DFT results

Task: estimate the r²SCAN+rVV10 result for the ligand transfer O* + SOCl2 → O-SOCl* + Cl*, which hands Cl to a top La atom (originally bonded to 6 O) on clean h-La<sub>2</sub>O<sub>3</sub>(0001) (in-plane supercell area: 1.20 nm2).
Answer: length of the new Cl-La bond in the product 2.90 Å and length of the new S-O bond in the product 1.55 Å